Simulation summary

crystal & case & functional & remark & result \\
\hline
amorphous mixed oxide of indium, gallium and zinc in the atomic proportions 2:2:1 & In atom (with a share of the trapped electrons; neighbours O at 2.08, 2.28, 2.32 and 2.46 Å; nearest metal Zn at 2.61 Å; 3.8 Å from the defect) at interstitial H (charge -1; as a hydroxyl; nearest metals Zn at 2.4 Å, In at 2.7 Å, In at 2.8 Å, Ga at 2.9 Å and In at 3.1 Å) & LAK ΔSCF on r2SCAN geometries & not checked against measurements; a learned potential made the glass; metals trap two of the electrons, and in HSE06 such forms are almost never as stable as charge +1; without the cell's charged background, about 0.2 eV higher per unit of positive charge & In 3d chemical shift in binding energy, referenced to the average of all In sites in the defect-free film -0.49 eV \\
adsorbed Al(CH$_{2}$CHCH$_{2}$)(C$_{2}$H$_{5}$)$_{2}$ on Al/Co-terminated CoAl(110) & - & optB88-vdW//rev-vdW-DF2 & the same calculation in rev-vdW-DF2 missed its lab check on binding energies; a bond is so stretched that an adsorbate may be little more than its pieces & harmonic ΔG$_{ads}$ at 200 °C, 10 Pa -1.36 eV; harmonic ΔG$_{ads}$ at 300 °C, 10 Pa -1.07 eV; harmonic ΔG$_{ads}$ at 400 °C, 10 Pa -0.78 eV \\